Simulation summary

TASK on r²SCAN geometries gives the P-4m2 phase of Si₃Ge in which gallium substitutes for 12.5% of the germanium atoms (1.5×10²¹ dopants per cm³) (ordered alloy, periodic array of neutral dopants, at the undoped r2SCAN lattice, no spin-orbit coupling) (remark: not checked against measurements) a depth of the Fermi level below the VBM of 0.457 eV and an EC − EF of 1.141 eV.
r2SCAN gives interstitial H in BN [F-43m] (charge +1) (remark: such values missed their lab check) a N 1s EB(defective) − EB(pristine) in the initial-state picture for an atom 1.0 Å from the defect centre of 1.53 eV, a N 1s EB(defective) − EB(pristine) in the initial-state picture for an atom 1.7 Å from the defect centre of 1.40 eV, a nitrogen 1s initial-state chemical shift in binding energy, referenced to the perfect lattice and averaged over the 2 atoms in the lower-valued of 2 distinct sets lying 2.3 Å from the centre of the defect of 0.72 eV, a N 1s BE(defective) − BE(pristine), initial state only, 2-atom mean for the higher-valued of 2 kinds of site at 2.3 Å from the defect centre of 1.19 eV and a N 1s core-electron binding energy shift ΔCEBE referenced to defect-free bulk (initial-state model, mean of 2 atoms at a distance of 2.7 Å from the defect centre) of 0.68 eV.